Crystal; Space group; Theory; Debye temperature ΘD from the average sound velocity [K]
Ca3 Se2 Te1; No. 164; HSE06; 303.2
Co1 Ir3 Sb4 Se4; No. 146; PBEsol; 354.6